Simulation summary

With BEEF-vdW on rescaled rev-vdW-DF2 geometries, we obtain for a layer of atomic F on the Al/Ni-terminated NiAl(110) surface (10.0 × 10¹⁴ F atoms/cm²) (remark: the same calculation in rev-vdW-DF2 missed its lab check on pure metals; metastable, as a structure with a displaced host atom lies lower) a mean adsorption energy per F atom (F taken from gaseous HF minus ½ H2, negative if exothermic) of -1.08 eV.
Calculations on a layer of atomic F on the Si-terminated C54-TiSi2(111) surface (axes a < b < c, 10.3 F atoms/nm²) with r2SCAN+rVV10 on rescaled rev-vdW-DF2 geometries (remark: the same calculation in rev-vdW-DF2 missed its lab check on pure metals; the clean surface is partly reconstructed; the layer reconstructs the surface, and other reconstructions may be lower) yield a mean adsorption energy per F atom (F taken from gaseous HF minus ½ H2, negative if exothermic) of -1.46 eV.
Calculations on a layer of atomic F on the Ir(111) surface (5.2 × 10¹⁴ F atoms/cm²) with r2SCAN+rVV10 on rescaled rev-vdW-DF2 geometries (remark: the same calculation in rev-vdW-DF2 missed its lab check on pure metals; metastable, as a structure with another adatom moved lies lower) yield a mean adsorption energy per F atom (F taken from gaseous HF minus ½ H2, negative if exothermic) of 0.20 eV.